formula	space group	case	theory	remark	magnetization M [μB per atom]
Ni5Co6Ir	Cmmm, #65	uniaxial [001] strain of +4.5%, laterally clamped	r2SCAN	-	1.33
Cu3Cr2Ge	P63/mmc, #194	-	OFR2	not the ground state	1.27
Mn2YO6	P-31m, #162	-	WC	-	0.56
NiPdCo	Imm2, #44	-	r2SCAN	-	1.01
In4Mn3PdY2	P-4m2, #115	-	r2SCAN	-	1.23
SnCo	Pm-3m, #221	-	vdW-DF-cx	-	0.29
MnFePtNi	Pmmm	at 4.5 GPa	LDA	-	0.00
V4Cu5O12	C2/c	-	HSE06	doubtful	0.05
WTi3O8	Immm, #71	-	PBEsol	-	0.04
VTiHf2O8	Pmm2, #25	+1.6% uniaxial deformation along [010]	r2SCAN	-	0.08
HgCr2O4	I41/amd	-	HISS	-	0.00
PbSrCrSnO6	F-43m	on the lattice of BaSrCrSnO6	GAM	-	0.20
Mn3Si	Pm-3n, #223	-	PBEsol	-	0.40
CrMoN2	P4/mmm	at 3 GPa	PBEsol	-	0.46
Au2MnLi	Fm-3m, #225	-	PBEsol	-	1.02
Pt2PdFe2Mn	P4mm, #99	fixed MnFe2PdNi2 cell	r2SCAN	-	1.83
RhFe4La2B4	Fmmm, #69	-	PBEsol	-	0.24
Sr2LaFe3O9	P-3m1	+0.5% biaxial strain in the (0001) plane	r2SCAN	-	0.81
ordered MoReS1.5Te2.5	P3m1, #156	at p = 2 GPa	HSE06	-	0.10
Mn5TiGe2	P-4m2, #115	at p = 12 GPa	PBEsol+SOC	-	0.23
CrBaSe3	Pm-3m, #221	fixed BaMoSe3 cell	r2SCAN	-	0.57
Al4PtCoRh2	R-3m, #166	-	HISS	-	0.23
Ni4Cu3Co	P4/mmm, #123	-	r2SCAN	-	0.46
FeMn2Ca3O9	P3m1, #156	-	r2SCAN	-	0.27